Computed values

Sr2In2O5 in C2/m, (100) surface, 9.6 Å film; r²SCAN+rVV10; ionisation energy: 4.18 eV
W3GeSi5 in Fmm2, no. 42; DFT-r2SCAN; lattice constant a: 4.570 angstrom; b lattice parameter: 13.71 angstrom; unit-cell parameter c: 7.863 angstrom
Sc2ZnO4 in R3m, neutral Zn-on-Sc antisite (4-fold site), 28-atom cell, from the pure elements; r²SCAN+D3(BJ); formation energy: 7.00 eV
Ra2IBr7 in P1; SCAN+rVV10 (remark: doubtful: it includes the strain energy of another functional's geometry); formation energy per atom: -1.71 eV/atom
Ti4NbAl11 in P4mm, no. 99, tantalum dopant on a niobium site (Ta_{Nb}), sublattice concentration 1/4; DFT (LDA); electronic density of states near the Fermi level (within about 0.4 eV): 0.443 states/eV per atom
Ti2TaRu4Al in P4/mmm, no. 123, iron dopant on a ruthenium site (Fe_{Ru}), sublattice concentration 1/16; r²SCAN+rVV10; energy of substitution: 1.30 eV
(010) LiMgInO3 surface in Imm2, no. 44, slab thickness = 10.7 Å; PBEsol+D3(BJ); computed bandgap: 2.36 eV
orthorhombic perovskite YScO3, iron dopant on a scandium site (Fe_{Sc}), x_Fe = 12.5%; HSEsol; computed maximum bandgap in the neighbourhood of the Fermi energy: 3.782 eV; computed gap between the highest occupied and lowest unoccupied levels: 3.782 eV; total spin moment ms of the cell: 5 Bohr magnetons; maximum spin magnetic moment on a single atom: 4.151 Bohr magnetons; vs observed: YScO3 (amorphous): band gap = 6.0 eV (film)
CdHgTe2 in Pm, Ga substituting for Hg (site 1 of 3), 1 in 6; r²SCAN+SOC (remark: doubtful: it includes the strain energy of another functional's geometry); energy of substitution: 0.33 eV
FeRhPd in P4/nmm; DFT-PBEsol; K0: 210 GPa
Co2PtNi3Al6, (100) film, about 12 Å thick ({102} on the underlying tetragonal axes); PBEsol+DMFT; maximum dynamically screened moment of a d shell in the paramagnetic state: 0.305 Bohr magnetons; largest instantaneous d-shell magnetic moment: 1.399 Bohr magnetons; quasiparticle mass renormalization: 1.383
Pd3ZnO6 in Cmmm, no. 65, neutral vacant palladium site (Va_{Pd}) (4-fold site), 40-atom simulation cell; r²SCAN+D3(BJ); total spin moment ms of the cell: 2 Bohr magnetons; maximum spin magnetic moment on a single atom: 0.340 Bohr magnetons
24R-SiC, zinc dopant on a silicon site (Zn_{Si}) (site 1 of 8), x_Zn = 4.17%; WC (remark: doubtful: the moment doesn't fit the electron count, so bands are partly filled on this k-mesh); computed maximum bandgap in the neighbourhood of the Fermi energy: 0.795 eV; computed gap between the highest occupied and lowest unoccupied levels: 0.000 eV; vs observed: undoped SiC (24R, R3m): band gap = 2.73 eV (indirect, exciton energy gap, free-exciton binding energy not added, low temperature, optical absorption and luminescence)
CaPtCuGa2 in I-4m2, no. 119; DFT-r2SCAN; lattice constant a: 4.179 angstrom; unit-cell parameter c: 10.41 angstrom; crystal density: 8.001 g/cm3; ⟨dNN⟩: 2.624 angstrom; minimum atomic pair distance r_min: 2.475 angstrom
LaPt4Ge12 in Im-3, no. 204, neutral interstitial platinum (Pt_{i}), 34-atom simulation cell, with respect to the elemental phases; rev-vdW-DF2 (remark: doubtful: it includes the strain energy of another functional's geometry); formation energy: 0.92 eV
(10-10) HfNi3Zn2 surface in P-3m1, no. 164, slab thickness = 10.8 Å; DFT-PBEsol; γ_surf: 2.10 J m-2
ZrBrCl in R3m, no. 160, sheet, layer count 2; rVV10 (remark: doubtful); ionisation energy: 4.26 eV
PdPt7Sn in Imm2, no. 44; DFT-PBEsol; volume: 15.4 Å^3/atom
Ti3TaC3 in Cmcm; MS0; computed bandgap: 0.00 eV
Nb4MoCN4 in P3m1, neutral C vacancy, 40-atom cell; optB88-vdW; electronic density of states near the Fermi level (within about 0.4 eV): 0.301 states/eV per atom
Ba2Pt3ZnSi4 in C222, Sr substituting for Ba, 1 in 6; DFT-HSE06; electronic density of states near the Fermi level (within about 0.4 eV): 0.357 states/eV per atom
KNaHgTe2 in I-4m2, no. 119, neutral antisite tellurium on the mercury sublattice (Te_{Hg}), 25-atom simulation cell; DFT-HSE06; computed maximum bandgap in the neighbourhood of the Fermi energy: 1.474 eV; computed gap between the highest occupied and lowest unoccupied levels: 1.474 eV
PbHgZn2Te4 in Pmm2, no. 25, neutral vacant tellurium site (Va_{Te}) (next to 1 Hg, 1 Pb and 2 Zn), 32-atom simulation cell; CAM-B3LYP; computed maximum bandgap in the neighbourhood of the Fermi energy: 3.831 eV; computed gap between the highest occupied and lowest unoccupied levels: 3.831 eV
LaScCu4 in P6/mmm, no. 191, neutral hydrogen interstitial defect (H_{i}), 24-atom simulation cell; DFT-r2SCAN; electronic density of states near the Fermi level (within about 0.4 eV): 0.652 states/eV per atom
TaO in Pm-3m, no. 221; DFT-HSE06 (remark: doubtful: it includes the strain energy of another functional's geometry); formation energy per atom: -2.06 eV/atom
Pd8In, (110) film, approximately 12 Å thick, {100} in cubic notation, with platinum replacing the outermost palladium; DFT-PBEsol (remark: doubtful); electronic density of states near the Fermi level (within about 0.2 eV): 1.310 states/eV per atom
(11-20) CsSmS2 surface in R-3m, no. 166, slab thickness = 4.2 Å; DFT-PBEsol; magnetic moment: 1.25 Bohr magnetons per atom
Te in Pm-3m, no. 221; rev-vdW-DF2; electronic density of states near the Fermi level (within about 0.4 eV): 0.567 states/eV per atom
Na in Im-3m, (111) surface, 14.5 Å film; r²SCAN+D3(BJ) (remark: doubtful); electronic density of states near the Fermi level (within about 0.2 eV): 0.635 states/eV per atom
KNaRu2O6 in C2/c, no. 15, barium dopant on a potassium site (Ba_{K}), sublattice concentration 1/4; optPBE-vdW (remark: not the ground state); total spin moment ms of the cell: 6.928 Bohr magnetons; maximum spin magnetic moment on a single atom: 0.601 Bohr magnetons
ZrCuGeAs in P4/nmm, no. 129, silicon dopant on a germanium site (Si_{Ge}), x_Si = 25%; DFT-r2SCAN; electronic density of states near the Fermi level (within about 0.4 eV): 0.192 states/eV per atom
Ag7Cu2 in R-3, no. 148; DFT-HSE06 (remark: doubtful); electronic density of states near the Fermi level (within about 0.4 eV): 0.202 states/eV per atom